RPBE + harmonic transition-state theory on rescaled rev-vdW-DF2 geometries and vibrations gives outward diffusion of N at the Si/Ti-terminated TiSi(210) surface (axes b < c < a, the most weakly bound atom of an adsorbed layer of 10.3 N atoms/nm² (10 per cell), with the others left on the surface, from its most stable site up to 2.15 Å deep to that on the surface) (remark: not checked against measurements; the layer reconstructs the surface, and other reconstructions may be lower) a log10 of the rate constant in s⁻¹ (200 °C) of -5.7, a log10 of the rate constant in s⁻¹ (300 °C) of -2.4 and a log10 of the rate constant in s⁻¹ (400 °C) of -0.1.
rev-vdW-DF2//r2SCAN+rVV10 gives the ligand transfer F* + AlCl3 → Cl* + AlFCl2, which hands Cl to a top Si atom (originally bonded to 3 N and 1 F) on Si₃N₄(0001) (beta phase) with surface concentrations of 6.0 × 10¹⁴ F/cm² and 6.0 × 10¹⁴ NH/cm² (simulation cell with a 1.50 nm² cross-section parallel to the surface) (remark: r2SCAN+rVV10 missed its lab check on barriers; a higher saddle may lie on the way; the saddle covers only part of the step; the saddle may be that of another motion) an activation barrier (from the adsorbed state) of 0.86 eV, a transition-state energy (relative to the separated reactants) of 0.00 eV, a reverse barrier (from the adsorbed products) of 0.57 eV and an overall barrier (largest rise from any state to a later one, desorption included) of 1.20 eV.
transition-state theory on PBEsol with r2SCAN+rVV10's prefactor predicts that a single Co atom adsorbed at an A-type, square-microfaceted step of Ir(111) (remark: the same calculation in r2SCAN+rVV10 missed its lab check on barriers; the prefactor is assumed, and may be tenfold off) has a rate per path of descending the step by exchange (25 °C) of 0.00023 s⁻¹, a rate per path of descending the step by exchange (100 °C) of 0.38 s⁻¹, a rate per path of descending the step by exchange (250 °C) of 1800 s⁻¹ and a rate per path of descending the step by exchange (400 °C) of 190000 s⁻¹.
r2SCAN ΔSCF on r2SCAN+rVV10 geometries gives a surface Ti atom (bonded to 5 O, and to O of the adsorbate; 1.6 Å below the adsorbate-free surface's top heavy atom) beside the adsorbed product of the step O-Ti(C5Me5)(OMe)2* + H2O → O-Ti(C5Me5)(OH)(OMe)* + MeOH (earlier: Ti(C5Me5)(OMe)3 binds at O-H and loses OMe as MeOH) on hydroxylated (001) face of anatase-phase TiO₂ bearing 4.7 terminal OH groups per square nanometer (adsorbed at a surface density of 0.78 × 10¹⁴ per cm²) (remark: its lab check passed, but had no case like this; the real surface's full reconstruction is left out; the product may have lower forms; less sure for a transition metal in a compound) an initial-state part of the Ti 2p3/2 shift (relative to the substrate's own line) of -0.02 eV.
B3LYP-D4/C-PCM gives the aqueous cleavage of the Ge-Ge bond of Ge(GeH3)2(OH)-GeH3 (a cluster model of germanium) by acid hydrolysis with H3O⁺ (3 further explicit waters, etchant at 1 mol/L, direct path with no adduct) (remark: this method missed its lab check; probably too high, as the hydronium must stay beside the bond; ωB97M-V's barriers for Ge and SiGe are far above those from measured etch rates) a Gibbs energy rise at 25 °C (between the two points that set ωB97M-V's barrier) of 163.3 kJ/mol.
r2SCAN with HSE06 band edges gives a chromium-for-aluminum substitution (CrAl) in ordered In₀.₂₅Al₀.₇₅P (P4̄3m) (ordered alloy) (remark: this method missed its lab check) a highest stable charge of 1 e.
optB88-vdW//rev-vdW-DF2 predicts that CHCHCHCHCH* + O* → CHCHCCHCH* + OH* on Rh(100) (remark: not checked against measurements) has a reaction energy (each species adsorbed separately) of -0.49 eV.
G0W0@ωB97X-D3(BJ)//ωB97X-D3(BJ) gives gaseous Ru(C4H6)(CO)3 (name: (butadiene)tricarbonylruthenium) (remark: not checked against measurements) a binding energy of occupied level 7 (counted from the highest, with levels of like energy grouped) of 13.5 eV, a binding energy of occupied level 8 (counted from the highest, with levels of like energy grouped) of 13.9 eV, a binding energy of occupied level 9 (counted from the highest, with levels of like energy grouped) of 15.0 eV, a binding energy of occupied level 10 (counted from the highest, with levels of like energy grouped) of 15.6 eV, a binding energy of occupied level 11 (counted from the highest, with levels of like energy grouped) of 15.9 eV and a binding energy of occupied level 12 (counted from the highest, with levels of like energy grouped) of 15.9 eV.